- Mg1 O1, sodium substitutional on magnesium complexed with a sodium substitutional on magnesium, charge -1, spin 1/2, about C2v symmetry, nucleus: Mg with 6 O at 2.03 to 2.12 Å, 2.05 Å from the atom with the most spin, mean of 2 alike: HSE06 (remark: HSE06, which gave the structure, may spread the hole too far; the isotropic part lacks core polarization) principal ²⁵Mg hyperfine value (smallest in size) 3.97 MHz, principal ²⁵Mg hyperfine value (middle in size) 5.50 MHz, principal ²⁵Mg hyperfine value (largest in size) 5.53 MHz
- amorphous Ga-Zn oxide (Ga:Zn = 1:1), O atom (neighbours Ga at 1.83 Å (which has 4 O), Ga at 1.85 Å (4 O), Zn at 2.05 Å (4 O)), defect-free, quenched sample 3: HSE06 ΔSCF on r²SCAN geometries (remark: not checked against measurements; a learned potential made the glass) core-level O 1s binding-energy shift (relative to its element's mean in the defect-free film) -0.13 eV
- amorphous InGaZnO4 with 6.9 OH per nm², reaction O-H* + GaCl3 → O-GaCl2* + HCl (first ligand exchange), 1.16 nm² cell: r²SCAN+rVV10 (remark: this method missed its lab check on barriers; one patch of a glass that a learned potential made) activation barrier (from the adsorbed state) 1.25 eV, transition-state energy (relative to the separated reactants) -1.07 eV, reverse barrier (from an intermediate) 0.36 eV, overall barrier (largest rise from any state to a later one, desorption included) 1.44 eV
- a Si vacancy with added H near the interface of amorphous SiO2 on amorphous InGaZnO4, 1.8 Å into the amorphous SiO2 from interface 1: HSE06 (remark: one site in one model) net spin moment (charge state +1) 2 μB, length of the H atom's shortest bond, to O (charge state +1) 0.957 Å, intrinsic atomic orbital (IAO) charge of the H atom (charge state +1) 0.41 e, largest Hirshfeld spin of one atom, on O (charge state +1) 1.00 μB